Computed values

Calculations on Cl-adsorbed β-Si3N4(0001) (rearranged, initially bare, 12.0 atoms/nm²) (1.50 nm² cell) with r²SCAN+rVV10 (remark: a rebuilt layer, which a real surface needn't reach; from a provisional projection) yield an average Cl–Si ICOHP of added Cl bonded to 1 Si of -7.86 eV and an avg. Cl-Si bond order from ICOBI, added Cl on 1 Si of 0.91.